First-principles data

We ran vdW-DF-cx on TaTi₅Co₂ in P-4m2, #115 and found that its density of states within about 0.2 eV of the Fermi level is 1.376 states/eV per atom.